Simulation summary

CsEuSiS4 in P212121; r²SCAN+rVV10; bulk over shear modulus 1.81; longitudinal sound speed 3.30 km/s; transverse sound speed 1.86 km/s; mean sound speed 2.07 km/s; Debye temperature 204 K; minimum lattice thermal conductivity 0.43 W/(m K)
Fe2Al13 in P-1; r2SCAN (remark: metallic, and in good metals electrons carry most of the heat); bulk over shear modulus 1.75; longitudinal sound speed 7.16 km/s; transverse sound speed 4.08 km/s; mean sound speed 4.53 km/s; Debye temperature 549 K; minimum lattice thermal conductivity 1.4 W/(m K)
Hf6Pd7Ga16 in Fm-3m; r2SCAN (remark: metallic, and in good metals electrons carry most of the heat); bulk over shear modulus 2.61; longitudinal sound speed 4.47 km/s; transverse sound speed 2.25 km/s; mean sound speed 2.52 km/s; Debye temperature 296 K; minimum lattice thermal conductivity 0.78 W/(m K)
CaYMn2O6 in Pmc21; r²SCAN+U (remark: metallic, and in good metals electrons carry most of the heat); bulk over shear modulus 2.44; longitudinal sound speed 7.47 km/s; transverse sound speed 3.85 km/s; mean sound speed 4.31 km/s; Debye temperature 580 K; minimum lattice thermal conductivity 1.7 W/(m K)
Ba2RhIn2 in C2/m; r2SCAN (remark: metallic, and in good metals electrons carry most of the heat); bulk over shear modulus 2.55; longitudinal sound speed 2.79 km/s; transverse sound speed 1.42 km/s; mean sound speed 1.59 km/s; Debye temperature 148 K; minimum lattice thermal conductivity 0.31 W/(m K)
BSe in R-3m; r²SCAN+rVV10; bulk over shear modulus 1.27; longitudinal sound speed 4.78 km/s; transverse sound speed 2.96 km/s; mean sound speed 3.26 km/s; Debye temperature 383 K; minimum lattice thermal conductivity 0.93 W/(m K)
V2WZn in P4/mmm; r2SCAN (remark: metallic, and in good metals electrons carry most of the heat); bulk over shear modulus 1.65; longitudinal sound speed 5.46 km/s; transverse sound speed 3.16 km/s; mean sound speed 3.51 km/s; Debye temperature 431 K; minimum lattice thermal conductivity 1.1 W/(m K)
CsErZnSe3 in Cmcm; r²SCAN+rVV10; bulk over shear modulus 1.50; longitudinal sound speed 3.17 km/s; transverse sound speed 1.88 km/s; mean sound speed 2.08 km/s; Debye temperature 202 K; minimum lattice thermal conductivity 0.41 W/(m K)
CaPd4 in I4/m; r2SCAN (remark: metallic, and in good metals electrons carry most of the heat); bulk over shear modulus 2.90; longitudinal sound speed 4.32 km/s; transverse sound speed 2.10 km/s; mean sound speed 2.36 km/s; Debye temperature 275 K; minimum lattice thermal conductivity 0.73 W/(m K)
MnGe2Se4 in R-3m; r²SCAN+rVV10 (remark: metallic, and in good metals electrons carry most of the heat); bulk over shear modulus 1.88; longitudinal sound speed 3.60 km/s; transverse sound speed 2.01 km/s; mean sound speed 2.23 km/s; Debye temperature 238 K; minimum lattice thermal conductivity 0.54 W/(m K)
WMoSe3S in P3m1; r²SCAN+rVV10; bulk over shear modulus 1.41; longitudinal sound speed 3.69 km/s; transverse sound speed 2.23 km/s; mean sound speed 2.47 km/s; Debye temperature 271 K; minimum lattice thermal conductivity 0.62 W/(m K)
K3PO4 in Pnma; r2SCAN; bulk over shear modulus 2.01; longitudinal sound speed 5.19 km/s; transverse sound speed 2.84 km/s; mean sound speed 3.16 km/s; Debye temperature 368 K; minimum lattice thermal conductivity 0.92 W/(m K)
ZnSnP2O7 in P-1; r2SCAN; bulk over shear modulus 1.61; longitudinal sound speed 3.83 km/s; transverse sound speed 2.23 km/s; mean sound speed 2.47 km/s; Debye temperature 306 K; minimum lattice thermal conductivity 0.79 W/(m K)
InRuO4 in P2/c; r2SCAN; bulk over shear modulus 2.50; longitudinal sound speed 6.58 km/s; transverse sound speed 3.36 km/s; mean sound speed 3.77 km/s; Debye temperature 495 K; minimum lattice thermal conductivity 1.4 W/(m K)
La3Al2I2 in C2/m; r²SCAN+rVV10 (remark: metallic, and in good metals electrons carry most of the heat); bulk over shear modulus 1.75; longitudinal sound speed 3.69 km/s; transverse sound speed 2.10 km/s; mean sound speed 2.34 km/s; Debye temperature 218 K; minimum lattice thermal conductivity 0.43 W/(m K)
TaSe2S in Cmcm; r²SCAN+rVV10 (remark: metallic, and in good metals electrons carry most of the heat); bulk over shear modulus 1.82; longitudinal sound speed 3.30 km/s; transverse sound speed 1.86 km/s; mean sound speed 2.07 km/s; Debye temperature 224 K; minimum lattice thermal conductivity 0.52 W/(m K)
InSeS in P21/c; r²SCAN+rVV10; bulk over shear modulus 1.95; longitudinal sound speed 3.53 km/s; transverse sound speed 1.94 km/s; mean sound speed 2.17 km/s; Debye temperature 218 K; minimum lattice thermal conductivity 0.47 W/(m K)
CaHfN2 in R-3m; r2SCAN; bulk over shear modulus 1.28; longitudinal sound speed 6.85 km/s; transverse sound speed 4.24 km/s; mean sound speed 4.67 km/s; Debye temperature 592 K; minimum lattice thermal conductivity 1.5 W/(m K)
La2Sn2O7 in Fd-3m; r2SCAN; bulk over shear modulus 2.02; longitudinal sound speed 6.52 km/s; transverse sound speed 3.56 km/s; mean sound speed 3.97 km/s; Debye temperature 490 K; minimum lattice thermal conductivity 1.3 W/(m K)
Pr2BiN in P4/nmm; r²SCAN+rVV10 (remark: metallic, and in good metals electrons carry most of the heat); bulk over shear modulus 2.77; longitudinal sound speed 3.55 km/s; transverse sound speed 1.75 km/s; mean sound speed 1.97 km/s; Debye temperature 196 K; minimum lattice thermal conductivity 0.44 W/(m K)
Ca2NiIrO6 in C2/m; r²SCAN+U; bulk over shear modulus 2.83; longitudinal sound speed 6.06 km/s; transverse sound speed 2.97 km/s; mean sound speed 3.34 km/s; Debye temperature 441 K; minimum lattice thermal conductivity 1.3 W/(m K)
CuNiMnS4 in Imma; r2SCAN (remark: metallic, and in good metals electrons carry most of the heat); bulk over shear modulus 2.35; longitudinal sound speed 5.79 km/s; transverse sound speed 3.02 km/s; mean sound speed 3.37 km/s; Debye temperature 398 K; minimum lattice thermal conductivity 1.0 W/(m K)
La2Rh4ZnSb3 in P-4m2; r2SCAN (remark: metallic, and in good metals electrons carry most of the heat); bulk over shear modulus 3.87; longitudinal sound speed 4.32 km/s; transverse sound speed 1.89 km/s; mean sound speed 2.14 km/s; Debye temperature 231 K; minimum lattice thermal conductivity 0.59 W/(m K)
C10H24GaN3 in P-1; r²SCAN+rVV10; bulk over shear modulus 1.67; longitudinal sound speed 3.73 km/s; transverse sound speed 2.15 km/s; mean sound speed 2.39 km/s; Debye temperature 356 K; minimum lattice thermal conductivity 1.1 W/(m K)